| formula | symmetry | experiment | functional | remark | paramagnetic Curie–Weiss temperature [K] |
|---|---|---|---|---|---|
| Na2ZnNiF6 | P21/c | - | r2SCAN+U | - | -5.9 |
| NaNi(SO4)F·2H2O | P21/m | - | r2SCAN+U | - | -34 |
| BaCoSb2 | Cmcm | - | DFT (r2SCAN) | With all its spins parallel, the crystal lies 38 meV per spin above this order in r2SCAN+rVV10, which is far less than in the model. So its spins don't follow the model, and none of these values can be relied on | -341 |
| NaFe3(PO4)3 | C2/c | - | r2SCAN+U | - | 312 |
| Rh2Pt3 | I4/mmm | - | DFT (r2SCAN) | - | 349 |
| K3AgF6 | P21/c | - | DFT (r2SCAN) | - | -1.2 |
| Li3GdAt6 | C2 | - | r2SCAN+rVV10 | - | -0.91 |
| Ba2VSi2O8 | P4bm | - | r2SCAN+U | - | -0.86 |
| KFe3(SeO4)2(OH)6 | R-3m | - | r2SCAN+U | - | -447 |
| NaCo2As3O10 | P-1 | - | r2SCAN+U | - | -10 |
| YPdF6 | P-1 | - | DFT (r2SCAN) | - | -10 |
| C12H20MnN6O8S2 | C2/m | - | r2SCAN+rVV10 | - | -1.5 |
| Ba2CrTaO6 | P63/mmc | - | DFT (r2SCAN) | - | -321 |
| CaCrF5 | C2/c | Curie-Weiss temperature -28 K (powder, magnetic susceptibility) | r2SCAN+U | - | -6.6 |
| KAgTcCl6 | P-31c | - | r2SCAN+rVV10 | - | -37 |
| CaLaCrTaO6 | Pc | - | r2SCAN+U | - | -35 |